[HSE06] Mo2Te3Se, sheet (remark: doubtful): ionization potential = 5.2 eV
[r²SCAN] Mg2CdHgTe4 (space group I-4, tetragonal), neutral Mg(i), 32-atom supercell: maximum host-atom displacement = 2.725 Å
[PBEsol] thortveitite-type indium germanate (space group C2/m, monoclinic), P(In), 1 out of 6: computed max. energy gap near E_F = 1.406 eV, computed HOMO-LUMO energy gap ΔE_HL = 1.406 eV [measured: undoped In2Ge2O7 (C2/m): band gap 4.43 eV]
[MS-B86bl] Hf2Ge (space group I4/mcm, tetragonal), Ti(Hf), 1 out of 16 (remark: doubtful: it includes the strain energy of another functional's geometry): substitutional energy = 0.3 eV
[HSE06] YCu2Ga2 (space group P4/nmm, tetragonal), (100) facet, 6.1 Å thin film: WF = 3.9 eV
[HSE06] CaYPt4Sn2 (space group P-6m2): DOS within ~0.4 eV of E_F = 0.409 states/eV per atom
[rSCAN] YInSe3 (space group P21/m, monoclinic), (100) facet, 13.9 Å thin film (remark: doubtful: it includes the strain energy of another functional's geometry): surface energy per unit area = 0.2 J/m^2
[HSE06] AuAgSn2 (space group P21/m, monoclinic), (001) facet, 7.0 Å thin film (remark: doubtful: it includes the strain energy of another functional's geometry): surface energy per unit area = 0.4 J/m^2
[vdW-DF-cx] lautite (CuAsS) (space group Pnma, orthorhombic), (110) facet, 7.1 Å thin film (remark: doubtful: it includes the strain energy of another functional's geometry): surface energy per unit area = 0.8 J/m^2
[r²SCAN] Ta3Al, film with its surfaces parallel to the (010) planes, ~10 Å thick, indexed on the ordered crystal's axes: DOS within ~0.2 eV of E_F = 0.809 states/eV per atom
[OFR2] CsAgCdTe2 (space group I-4m2) (remark: doubtful: it includes the strain energy of another functional's geometry): formation energy = -0.7 eV/atom
[r²SCAN+D3(BJ)] molybdenite (molybdenum disulfide) (space group P63/mmc, hexagonal), Pd(Mo), 1 out of 18: cell parameter a = 3.189 Å, lattice constant c = 12.30 Å, average bond length at the dopant site (6 nearest neighbors) = 2.453 Å, volumetric strain based on volume per atom = 0.751 %
[PBEsol] YFeB (space group P4/nmm): average volume per atom = 16 Å3/atom
[r²SCAN] Ti2PBi (space group P63/mmc, hexagonal), Te(P), 1 out of 8: cell parameter a = 3.721 Å, lattice constant c = 12.84 Å, average bond length at the dopant site (6 nearest neighbors) = 2.699 Å, volumetric strain based on volume per atom = 2.382 %
[HSE06] Mg2Cd2ZnS5 (space group Imm2, orthorhombic): computed smallest direct gap = 3.059 eV
[r²SCAN+D3(BJ)-ATM] BaCu2GaSe4 (space group I-42m), neutral Ga-on-Cu antisite, 32-atom cell, from the pure elements: ΔE_f = -1.0 eV